Simulation summary

zinc-blende AsB, potassium interstitial defect by r2SCAN (remark: this charge state isn't settled) => net atomic charge of K from Bader analysis, defect charge state -1 0.59 e